Compound, System, Theory, Largest P-Ir-P angle [degrees]
gaseous IrH(PF3)4⁺, "doublet, cation of: hydridotetrakis(trifluorophosphine)iridium", ωB97X-D3(BJ), 156